Computed values

We ran PBE0-D3(BJ) on the gas-phase reaction Nb(N(CH3)2)5 → Nb(CH3NCH2)(N(CH3)2)3 + HN(CH3)2 (remark: not checked against measurements) and found that its reaction enthalpy at 298 K is 68.2 kJ/mol and its ΔrS at 298 K, 1 bar is 204 J/(mol K).

When H2 adsorbed on amorphous HfO₂ (6.7 OH per nm²) with Ru(EtCp)2 chemisorbed at a surface O-H site as O-Ru(EtCp)* after loss of one ethylcyclopentadiene molecule (lateral cell area: 1.19 nm²) is calculated with r2SCAN+rVV10 (remark: one patch of a glass that a learned potential made; the adsorbed molecule has a nearly broken bond; the reference surface relaxed to a lower form), the μ_cell(after adsorption) − μ_cell(before adsorption), positive for the positive end outward is 0.19 e Å, the zero-point energy correction to the adsorption energy is 0.15 eV and the adsorption entropy ΔS_ads at 250 °C and 1 bar, harmonic approximation is -125 J/(mol K).

When the gas-phase dissociation (SiMe2OMe)2O⁻ (in loosely held pieces) → CH3Si(O)(CH3)OCH3⁻ + SiMe2(OMe) (parent molecule: 1,3-dimethoxytetramethyldisiloxane) is calculated with ωB97M-V//ωB97X-D3(BJ) (remark: not checked against measurements; the ion is at best metastable), the dissociation energy D_0 is 2.61 eV.

We ran r2SCAN on a complex of carbon on a lattice site and hydrogen in an interstitial position in alpha-germanium (at the measured lattice, charge -1, C3v symmetry, local vibrational mode: the 2nd highest of 4, a bend or wag of H across its bond to C, 2-fold degenerate) and found that its harmonic vibrational wavenumber is 1060 cm-1, its harmonic vibrational frequency (64-site supercell, single k-point) is 1069 cm-1, its wavenumber ν̃ in the harmonic approximation for ²H on the defect's H site is 772 cm-1 and its harmonic vibrational wavenumber after ¹²C → ¹³C isotopic substitution of the defect's C is 1058 cm-1.

We ran r2SCAN-D4//ωB97X-D3(BJ) on the gas-phase ion-pair dissociation e⁻ + SnH₃Br → SnH₂Br⁺ + H⁻ + e⁻ (remark: not checked against measurements) and found that its thermodynamic threshold energy at 0 K is 10.14 eV.

We ran ωB97M-V//ωB97X-D3(BJ) on gaseous Zr(NMe2)2 (name: bis(dimethylamido)zirconium) (remark: a ground state's spin is unsure; spin-contaminated; not a one-electron transition, so may not be a spectrum's first strong band) and found that its Zr 4d weight in the hole orbital created by vertical ionization is 49 %, its Zr 5s weight in the hole orbital created by vertical ionization is 47 % and its root-mean-square (RMS) radius of the orbital from which the electron is removed in vertical ionization is 1.9 Å.

We ran harmonic transition-state theory on rev-vdW-DF2 on the reaction ScI2* → ScI* + I* on Al/Sc-terminated Al3Sc(111) (remark: this method missed its lab check on barriers) and found that its 200 °C forward rate constant, log10(k/s⁻¹) is 3.8, its 300 °C forward rate constant, log10(k/s⁻¹) is 5.3, its 400 °C forward rate constant, log10(k/s⁻¹) is 6.4 and its lg(k_rev/s⁻¹) at 300 °C, site-normalised, unit coverages is 12.0.

When a C atom (bonded to 2 H, O and C; one of 4 alike) of gaseous tetraethoxozirconium (Zr(OEt)4) (single molecule in vacuum) is calculated with r2SCAN ΔSCF on r2SCAN+rVV10 geometries (remark: its lab check passed, but lacked some of these elements), the C 1s core-electron binding energy (CEBE) relative to vacuum after calibration to a single measured line is 291.78 eV, the E_B(C 1s) − E_B(C 1s of C bonded to 4 H in gas-phase CH₄) is 0.94 eV, the ΔBE_initial(C 1s) vs. C bonded to 4 H in CH₄(g) is 1.75 eV and the final-state relaxation contribution to the C 1s chemical shift from carbon bonded to 4 hydrogen atoms in the free CH₄ molecule is -0.81 eV.

When orthorhombic Pca2_1 HfO₂ with Gd and Ti on 12.5% and 6.25% of the cation sites and compensating V_O on 3.12% of the O sites (σ = 0, Hf₂₆Gd₄Ti₂O₆₂ SQS (one configuration), homogeneous P reversal through Pbcm, O anions traversing the metal planes) is calculated with LDA (remark: the same calculation in r2SCAN+rVV10 missed its lab check; the polar phase is strongly distorted; real films switch at far lower fields), the forward intrinsic coercive field (maximum-slope estimate from the switching path) is 17.7 MV/cm and the backward-switching intrinsic E_c, from the steepest gradient of the energy–polarization path is 27.0 MV/cm.

We ran r2SCAN on a cobalt-for-beryllium substitution in wurtzite beryllium monoxide and found that its Co–O nearest-neighbour bond length for charge -2 is 1.88 Å, its off-center displacement of Co (charge state -2) is 0.31 Å, its Co–O nearest-neighbour bond length for charge -3 is 1.87 Å and its off-center displacement of Co (charge state -3) is 0.39 Å.

When wz-Zn₀.₆₇Mg₀.₃₃O with Zr and compensating vacancies on 4.17% and 4.17% of the cation lattice sites, respectively (σ = 0, monodomain, single SQS configuration, Zn₂₈Mg₁₆Zr₂O₄₈) is calculated with r2SCAN (remark: not checked against measurements), the elastic modulus C11 is 184 GPa, the elastic modulus C12 is 110 GPa, the elastic modulus C13 is 95 GPa, the elastic modulus C33 is 129 GPa and the elastic modulus C44 is 45 GPa.

When ZrO₂ (Pca2₁) doped with Si at 6.25% of the cation sublattice ((111) film, in-plane biaxial strain -2%, a single quasi-random Zr₃₀Si₂O₆₄ configuration) is calculated with r2SCAN+rVV10 (remark: the polar phase is strongly distorted), the ECN of Si is 4.9, the average bond length of Si is 1.734 Å, the ECN of Zr is 6.4, the average bond length of Zr is 2.119 Å, the ECN of O is 3.0 and the average bond length of O is 2.074 Å.

We ran LAK on Ti₆Ge₅ (Ibam) (r²SCAN meta-GGA geometry, axes labelled b, a, c from longest to shortest) and found that its Fermi velocity averaged over the Fermi surface is 1.94 ×10⁵ m/s.

We ran ωB97M-V//ωB97X-D3(BJ) on the gas-phase dissociative electron attachment e⁻ + AlMe2(vinyl) → AlMe2⁻ + C2H3 (remark: not checked against measurements) and found that its thermodynamic threshold energy at 0 K is 3.09 eV.

When the TaC/Al₀.₆₇Sc₀.₃₃N/TaC stack in short circuit ((0001)-oriented wurtzite film, Ta-terminated (111) electrodes) (film thickness 8 cation planes, less abundant cation ordered in zigzag chains, rock-salt-structured TaC strained in-plane to match the film, atomically sharp interfaces, single-domain state) is calculated with PBEsol with a finer k-mesh on r2SCAN+rVV10 geometries (remark: the same calculation in HSE06 missed its lab check; carriers spilled into the film in r2SCAN+rVV10, so barriers and fields reflect a pinned band edge, not the interface), the electron barrier height for polarization directed away from the interface is 0.69 eV, the n-type Schottky barrier with polarisation pointing towards the interface is -0.44 eV, the hole barrier Φ_h at the interface with negative bound polarization charge is 1.74 eV and the hole Schottky barrier height with polarization pointing toward the interface is 2.87 eV.

We ran HSE06 on r2SCAN geometries on GaN (P63mc) with O on 2.78% of the N sites (1.2×10²¹ cm⁻³) (periodic array of neutral dopants, at the undoped r2SCAN lattice, no spin-orbit coupling) (remark: not checked against measurements) and found that its E_F − E_C (rigid-band approximation, undoped host at the same electron concentration) is 1.329 eV and its rigid-band density of states at the Fermi level of the undoped host at the same electron concentration is 2e+21 per eV per cm³.

When gaseous InH2(NH3) (name: amminedihydridoindium) is calculated with binary-encounter-Bethe (BEB) theory on Hartree-Fock orbitals with an ωB97M-V threshold (remark: not checked against measurements), the total ionisation cross section σ_ion for 8 eV electrons is 0.432 Å², the total ionisation cross section σ_ion for 10 eV electrons is 0.975 Å², the total ionisation cross section σ_ion for 12 eV electrons is 1.70 Å², the total ionisation cross section σ_ion for 15 eV electrons is 2.86 Å², the total ionisation cross section σ_ion for 20 eV electrons is 4.47 Å² and the total ionisation cross section σ_ion for 30 eV electrons is 6.59 Å².

When an In atom (bonded to 6 O; 3.36 Å from the defect) (the lower in shift of 2 such) at an O vacancy holding two H (charge 0; as two H on metals; the missing O was bonded to 2 Ga and 1 Zn; nearest metals Ga at 1.9 Å, Zn at 2.1 Å, Ga at 2.2 Å, In at 3.4 Å and Ga at 3.7 Å) in InGaZnO₄ in a low-density amorphous state at 5.24 g/cm³ is calculated with r2SCAN (remark: not checked against measurements; a learned potential made the glass; with the core hole its sign may differ), the initial-state ΔBE(In 1s) vs. the In mean in the defect-free film is -0.40 eV and the initial-state indium 1s core-electron binding energy minus that of the same atom without the defect is 0.00 eV.

When a Zr atom (in C4H13N2Zr; bonded to H and 2 N, and to 2 O of the surface) of the adsorbed product of the step O-Zr(NMe2)3* → O-ZrH(NMe2)2* + MeN=CH2 (earlier: Zr(NMe2)4 binds at O-H and loses NMe2 as HNMe2) on α-cristobalite SiO₂(101) surface with 4.9 single silanol groups per nm² (adsorption density 0.61 nm⁻²) is calculated with HSE06 ΔSCF on r2SCAN+rVV10 geometries (remark: its lab check passed, but had no case like this; its calibration, in a metal, may not carry over; the product may have lower forms; less sure for a transition metal in a compound), the Zr 3d5/2 XPS binding energy referred to the vacuum level of the surface before adsorption and calibrated to a single measured peak is 186.11 eV.

We ran ωB97X-D3(BJ) on gaseous TiCl3(OiPr)⁺ (doublet, cation of: trichloro(isopropoxo)titanium) (remark: the ion is at best metastable) and found that its zero-point energy is 2.730 eV.

We ran LAK on r2SCAN geometries on an O atom (of a hydroxyl; neighbours Zn at 1.93 Å (which has 4 O), Zn at 2.06 Å (3 O), In at 2.34 Å (6 O); H at 0.983 Å; 0.98 Å from the defect) at interstitial H (charge -1; as a hydroxyl; nearest metals Zn at 2.2 Å, Zn at 2.4 Å, Zn at 2.4 Å, In at 2.6 Å and Zn at 2.7 Å) in amorphous indium-zinc oxide (1:3 In:Zn) (remark: such values missed their lab check; a learned potential made the glass; it may ionize in a larger cell; metals trap two of the electrons, and in HSE06 such forms are almost never as stable as charge +1; includes a lasting rearrangement of the glass) and found that its C_Q(¹⁷O) is -5.87 MHz and its asymmetry parameter of the nuclear quadrupole interaction is 0.22.

We ran optB88-vdW//rev-vdW-DF2 on PtF₆* + SiI₃* → PtF₅* + SiFI₃* on the Si-terminated PtSi(011) surface (b < a < c) (remark: the same calculation in rev-vdW-DF2 missed its lab check; a pose with a barely broken bond is lower; no saddle, as the path falls straight to the products; further bonds break past the saddle; the top lies below the separated reactants or products) and found that its ΔE_max of the proposed path vs. separately adsorbed reactants is -0.26 eV.

When the reaction Ru(EtCp)2 → C14H17Ru* + H* (by C-H scission, and then H2O leaves to the gas; Ru(EtCp)2 = bis(ethylcyclopentadienyl)ruthenium) at a full inhibitor layer of acetic acid (bound by AcOH + OH* → C2H3O2* + H2O; 5.7 per nm²), less one molecule per cell, on OH-terminated wz-CoO(0001), 5.7 bridge-bonded OH per nm², a model for cobalt's native oxide (supercell area 1.40 nm², p_gas = 10 Pa) is calculated with transition-state theory on rev-vdW-DF2//r2SCAN+rVV10 (remark: not checked against measurements; this method nearly closes the oxide's gap; with estimated vibrations), the log10 of the net rate per site in s⁻¹ at 150 °C, for this reaction in the absence of competing ones is -20.1, the log10 of the net rate per site in s⁻¹ at 250 °C, for this reaction in the absence of competing ones is -15.7 and the log10 of the net rate per site in s⁻¹ at 350 °C, for this reaction in the absence of competing ones is -12.7.

When one impact of a neutral 15 eV Ar atom on p(2×2)-reconstructed clean Si(100) with buckled dimers (incident along the normal, aimed at a point 0.1 Å from the middle of the widest gap between the top atoms, on a line that passes 2.00 Å from Si 1.4 Å below the top and 0.10 Å from Si 2.7 Å below the top, slab at 0 K) is calculated with r2SCAN molecular dynamics (remark: not checked against measurements; one trajectory, not a mean), the KE of reflected Ar is 0.47 eV, the final-to-initial energy ratio of scattered Ar is 3.1 %, the outgoing angle of the reflected argon atom with respect to the surface normal is 11 ° and the deflection angle of the reflected Ar from its incoming direction is 169 °.